compound	functional	remark	result
junction between AlAs0.875P0.125 and ZnS0.375Te0.625 grown on ZnSe0.9375Te0.0625(110)	HSE06 with spin–orbit coupling	this method failed a lab check: barrier for electrons	conduction band offset Ec(ZnS0.375Te0.625) − Ec(AlAs0.875P0.125) 0.218 eV
junction between In0.4375Ga0.5625As and GaAs0.625Sb0.375 grown on In0.375Al0.625As(001)	HSE06 with spin–orbit coupling	-	conduction band offset Ec(GaAs0.625Sb0.375) − Ec(In0.4375Ga0.5625As) 0.373 eV; valence band offset Ev(In0.4375Ga0.5625As) − Ev(GaAs0.625Sb0.375) -0.325 eV; calculated bandgap of In0.4375Ga0.5625As 0.719 eV; calculated bandgap of GaAs0.625Sb0.375 0.766 eV